DFT results

MgGa2Te4 (P-42m), at 300 K / r2SCAN+rVV10 / median heat-carrier MFP 57 nm / median group velocity of heat-carrying phonons 1.6 km s⁻¹ / median phonon scattering time for heat-carrying modes 32 ps
tetragonal LaPdSb2 (P4/nmm) / r2SCAN meta-GGA / high-energy cut-off of the phonon spectrum 21 meV